Calculated properties

chalcopyrite CuInTe2 / r²SCAN / Hill-averaged shear modulus G_H 21.69 GPa / VRH-averaged elastic modulus E 56.73 GPa / C11 67.21 GPa / C12 40.51 GPa / C13 40.04 GPa [expt.: Young's modulus 64 GPa (chalcopyrite, ultrasound)]
BaAgIn6 (space group P4/mmm, No. 123) / HSE06 / computed band-gap energy 0.00 eV